Simulation summary

Formula  Symmetry  Method  Result
LaBaAsO  Pmc21  r2SCAN+rVV10  per-atom electron population of the occupied Ba(5p) states 5.9; normalized first moment of the occupied Ba 5p projected density of states about the VBM -13.09 eV; per-atom electron population of the occupied La(5d) states 1.6; normalized first moment of the occupied La 5d projected density of states about the VBM -2.45 eV; per-atom electron population of the occupied La(4f) states 0.2; normalized first moment of the occupied La 4f projected density of states about the VBM -2.03 eV
RuCo3Hf2  R-3m  r2SCAN meta-GGA  per-atom electron population of the occupied Hf(5d) states 3.1; normalized first moment of the occupied Hf 5d projected density of states about E_F -2.66 eV; per-atom electron population of the occupied Ru(4d) states 7.4; normalized first moment of the occupied Ru 4d projected density of states about E_F -2.97 eV; per-atom electron population of the occupied Co(3d) states 7.7; normalized first moment of the occupied Co 3d projected density of states about E_F -2.52 eV
ordered ScSn0.5Ge0.5  P21/m  r2SCAN meta-GGA  per-atom electron population of the occupied Ge(4s) states 1.4; normalized first moment of the occupied Ge 4s projected density of states about E_F -8.85 eV; per-atom electron population of the occupied Ge(4p) states 3.2; normalized first moment of the occupied Ge 4p projected density of states about E_F -2.85 eV
C12H17N4O6P  Pmn21  r2SCAN+rVV10  per-atom electron population of the occupied C(2p) states 2.7; normalized first moment of the occupied C 2p projected density of states about the VBM -5.35 eV; per-atom electron population of the occupied H(1s) states 0.6; normalized first moment of the occupied H 1s projected density of states about the VBM -6.38 eV; per-atom electron population of the occupied P(3p) states 1.5; normalized first moment of the occupied P 3p projected density of states about the VBM -4.76 eV